Computed values

Sr-Ca-Zn compound SrCa3Zn (Cm, #8), (010) face, thickness t = 6.2 Å / AM05 / work function: 1.38 eV